1. Cm(CO3)F (P-62m): DFT (r2SCAN) minimum carbon–oxygen bond distance d_min 1.28 Å, Cm–F nearest-neighbor distance 2.31 Å
2. GeBrF (P2_1/m, no. 11): hybrid DFT (HSE06) theoretical direct gap Eg^dir 3.62 eV, theoretical band gap including spin-orbit coupling 3.27 eV
3. PdPtTeO6 (P-31c): DFT (r2SCAN) cell volume per atom 12 A^3/atom
4. Mg2FeIr5B2 (P4/mbm, no. 127): DFT (r2SCAN) elastic stiffness C11 375 GPa, elastic stiffness C12 174 GPa, elastic stiffness C13 147 GPa, elastic stiffness C33 469 GPa, elastic stiffness C44 123 GPa, elastic stiffness C66 115 GPa